Simulation summary

In4K (I4/mmm); DFT-r2SCAN; net moment 0.00 μB/atom
NTl2Y2 (P-3m1); r2SCAN+rVV10; net moment 0.00 μB/atom
BaNi2P4 (I4/mmm); r2SCAN+rVV10; net moment 0.00 μB/atom
GaI5Sr (I-4); DFT-HSE06; net moment 0.00 μB/atom
Ti4AgC2I (P-6m2); r2SCAN+rVV10; net moment 0.17 μB/atom
GeLi2 (P6/mmm); DFT-r2SCAN; net moment 0.00 μB/atom
NaAgTe (Pnma); DFT-PBE; net moment 0.00 μB/atom
CaLaRuZn4 (P4/nmm); r2SCAN+rVV10; net moment 0.00 μB/atom
O6ScSn2Ta (R3); HSE06+D3; net moment 0.00 μB/atom
NaSbSr (Pnma); DFT-HSE06; net moment 0.00 μB/atom
tetragonal lanthanum vanadate (I41/amd); DFT-r2SCAN; net moment 0.00 μB/atom
RbLaMo2O8 (P4/nnc); DFT-r2SCAN; net moment 0.00 μB/atom
hexagonal gallium(II) sulfide; r2SCAN+rVV10; net moment 0.00 μB/atom
AsBa2 (I4/mmm); r2SCAN+rVV10; net moment 0.00 μB/atom
Au2CaCl4 (I4/mcm); DFT-HSE06; net moment 0.00 μB/atom
Au4RbSr (P6/mmm); DFT-r2SCAN; net moment 0.00 μB/atom
PTi2 (P-62m); DFT-r2SCAN; net moment 0.00 μB/atom
LuMg2Ni (Fm-3m); DFT-PBEsol; net moment 0.00 μB/atom
CuNa2P (Cmcm); optB86b-vdW; net moment 0.00 μB/atom
LaO6TaTi (P212121); DFT-r2SCAN; net moment 0.00 μB/atom
ordered GeAs0.5P0.5 (Pnma); r2SCAN+D4; net moment 0.00 μB/atom
CsI3Si (Pm-3m); r2SCAN+rVV10; net moment 0.00 μB/atom
Cl13Hf2Rb5 (C2/m); DFT-r2SCAN; net moment 0.00 μB/atom
PoSnTh2 (R3m); DFT-r2SCAN; net moment 0.00 μB/atom